Formula; Space group; Theory; Net moment [μB per atom]
hexagonal Tl₄MoO₅; P6₃, hexagonal; r²SCAN; 0.00
hexagonal PaAl₃; P6₃/mmc, hexagonal; r²SCAN; 0.00